First-principles data

- TaMoC2 [P63/mmc]: r2SCAN density 11.69 g/cm³, energy above competing phases 118 meV/atom, cohesive energy 7.51 eV/atom, states at Fermi level 0.46 per eV per atom